Computed values

We ran r2SCAN on O vacancy decorated with 2 H atoms near the amorphous ZrO2/amorphous SiO2 interface (depth in a-ZrO2 = 0.3 Å, relative to interface 1) (remark: one site in one model; a metastable level in HSE06; the same calculation in HSE06 missed its lab check) and found that its transition level above valence band of amorphous ZrO2 (+1/0) is 1.09 eV.
When an O atom (neighbours Ga at 1.86 Å (which has 4 O), In at 2.16 Å (6 O), In at 2.16 Å (6 O)) in a-InGaO (In:Ga = 2:1) (lower-energy rearrangement of defect-free quenched sample 1, with a broadening of 1 eV, photon energies calibrated to the peak measured for ZnO) is calculated with r²SCAN with half a core hole (remark: such values missed their lab check; a learned potential made the glass), the onset of the O K-edge absorption (where the cross-section reaches 0.25 Mb) is 531.38 eV, the centroid of the O K-edge absorption (over 528 to 548 eV) is 538.93 eV, the peak energy of the O K-edge absorption (1st of 5 peaks) is 533.2 eV, the peak energy of the O K-edge absorption (2nd of 5 peaks) is 536.0 eV, the peak energy of the O K-edge absorption (3rd of 5 peaks) is 538.2 eV and the peak energy of the O K-edge absorption (4th of 5 peaks) is 543.4 eV.
We ran RPBE//rev-vdW-DF2 on the reaction (CH3)3CNH2* → CH3C(CH2)(CH3)NH2* + H* on Ru(0001) precovered with 1.3 hfac per nm² (1.59 nm² cell, hfac: hexafluoroacetylacetonate) (remark: any barrier to entering the layer is left out) and found that its energy of the transition state relative to the gas-phase reactant is 0.22 eV.
We ran HSE06//r²SCAN+rVV10 on N_1 on monolayer WS2 (remark: the same calculation in r2SCAN+rVV10 missed its lab check on barriers; it may desorb before it hops; the adatom is metastable, as it's lower once it enters or rearranges the surface; it may sink or react before it hops; the saddle lies beneath the surface) and found that its hopping diffusion barrier in the easiest direction is 1.450 eV.